Calculated properties

CsCl-type ScZn, neutral antisite Zn on the Sc sublattice (ZnSc), Sc-rich environment, 32 atoms per supercell; DFT (PBEsol); energy of formation 1.52 eV
La3FeGa3Ge2 (P31m), neutral H interstitial, 27-atom cell, from the pure elements; HSE06 hybrid DFT (remark: doubtful: it includes the strain energy of another functional's geometry); energy of formation -3.48 eV